Simulation summary

| Compound | Symmetry | Theory | Result |
|---|---|---|---|
| Bi$_{2}$Ir$_{2}$O$_{7}$ pyrochlore | - | DFT-r2SCAN | CIE a* -1 |
| Ag$_{2}$Te$_{2}$S | C2/m | r²SCAN+rVV10 | colour coordinate b* -4 |
| CrNi$_{7}$ | P4/mmm | DFT-r2SCAN | CIE a* 0.00; chroma in the CIE L*a*b* colour space 0.00 |
| SrPt$_{3}$P | P4/nmm | DFT-r2SCAN | colour coordinate b* 3 |